First-principles data

compound & symmetry & system & theory & remark & result \\
\hline
InAuB2C2 & P-3m1 & - & r2SCAN+rVV10 & doubtful: it relaxed to a cell whose proportions differ from the given one's by over 8% & energy of formation 0.42 eV/atom \\
hexagonal Co$_2$AgPd & P-6m2 & 3/3 SL & GGA-PBE & - & net moment 0.98 μB/atom \\
TaNbCN & Pmm2 & 1 + 1 superlattice & GGA-PBE & - & mean distance from Ta to its 6 nearest neighbours 2.251 Å \\
tetragonal CuAgIn$_5$Sn & P4mm & 1/1 SL & BLYP & - & energy of formation 0.07 eV/atom \\
TiS2 & - & sheet, two layers, parallel, S over Ti & LDA & - & density of states within about 0.2 eV of the Fermi level 0.170 states/eV per atom \\
tetragonal CaFeO$_2$ & P4/mmm & - & GGA-PBEsol & - & density of states within about 0.4 eV of the Fermi level 0.435 states/eV per atom; spin polarisation near the Fermi level -56.69 %; largest spin moment on one atom 2.628 μB \\
orthorhombic PdNiSi$_2$ & Pmn2$_1$ & - & LDA & - & volume 13.0 Å³/atom \\
tetragonal InGaAsP & P-4m2 & 2/2 SL & GGA-PBE & - & density 4.820 g/cm³; mean distance to the nearest neighbour 2.503 Å; lattice constant a 4.127 Å; lattice constant c 11.75 Å; mean distance from Ga to its 4 nearest neighbours 2.470 Å; mean distance from In to its 4 nearest neighbours 2.600 Å \\
Sr2N & R-3m & - & r²SCAN & - & energy of formation -0.71 eV/atom \\
monoclinic GeSiO$_4$ & P2$_1$ & - & RPBE & - & energy of formation -1.90 eV/atom \\
orthorhombic CsCaYTe$_3$ & Cmcm & - & MACE-MPA-0 (machine-learned potential) & - & bulk modulus 16 GPa \\
tetragonal Nb$_6$InPt & P-4m2 & 2/2 SL & rSCAN & doubtful: it includes the strain energy of another functional's geometry & energy of formation -0.25 eV/atom \\
tetragonal Ru$_4$Ir$_2$CoNi & P4/mmm & 1/1 SL & LDA & - & density of states within about 0.4 eV of the Fermi level 1.329 states/eV per atom \\
BiSbSe$_3$ & - & sheet & PBE+D4 & - & theoretical smallest direct gap 1.080 eV \\
AuInSe2 & - & sheet, two layers, turned 180°, Au over Se & PBE+D3(BJ) & - & density of states within about 0.2 eV of the Fermi level 0.153 states/eV per atom; binding energy of the two layers 0.347 J/m² \\
orthorhombic Ba$_3$SrBiSb & Imm2 & 1/1 SL & MACE-MPA-0 (machine-learned potential) & - & bulk modulus 22 GPa \\
CdZn3Se2Te2 & P3m1 & - & optB86b-vdW & - & volume 27.3 Å³/atom \\
orthorhombic FeNiB$_2$ & Amm2 & - & GGA-PBE & doubtful: it includes the strain energy of another functional's geometry & energy of formation -0.34 eV/atom \\
CsMgBr₃ & P6₃/mmc & - & GGA-PBEsol & - & density 4.124 g/cm³; mean distance to the nearest neighbour 2.885 Å; lattice constant a 7.552 Å; lattice constant c 6.471 Å; mean distance from Mg to its 6 nearest neighbours 2.662 Å \\
cubic RbSnBr$_3$ & Pm-3m & - & PBE+D3(BJ) & - & volume 38.4 Å³/atom \\
orthorhombic InAlAsP & Pmm2 & - & GGA-PBEsol & - & energy of formation -0.34 eV/atom \\
orthorhombic PbTiO$_3$ & Amm2 & - & GLLB-SC & - & mean electron mass 1.01 m_e \\
Bi$_2$SeTe$_2$ & - & sheet, bilayer, parallel stacking, Te over Se & HSE06@PBE & - & theoretical smallest direct gap 1.151 eV \\
hexagonal ScGaIn$_2$O$_6$ & P-6m2 & 1/1 SL & GGA-PBEsol & - & density 5.998 g/cm³; mean distance to the nearest neighbour 2.034 Å; lattice constant a 3.390 Å; lattice constant c 12.24 Å; mean distance from Sc to its 5 nearest neighbours 2.021 Å; mean distance from Ga to its 5 nearest neighbours 1.952 Å \\